Computed values

(110) face of InP with no adsorbed species, recoil ejection of In from the surface, PKA: In with 3 In–P bonds to the surface, depth from topmost atom: 0.64 Å, E_PKA = 6.812 eV, direction: outward normal, cell: 1.47 nm², temperature: 0 K, one trajectory | r2SCAN molecular dynamics | force on In at 16.02 fs (positive back toward the surface) 1.87 eV/Å | force on In at 33.39 fs (positive back toward the surface) 2.37 eV/Å | force on In at 49.52 fs (positive back toward the surface) 2.24 eV/Å | force on In at 71 fs (positive back toward the surface) 0.75 eV/Å | force on In at 93.94 fs (positive back toward the surface) 0.78 eV/Å | force on In at 114.25 fs (positive back toward the surface) 0.93 eV/Å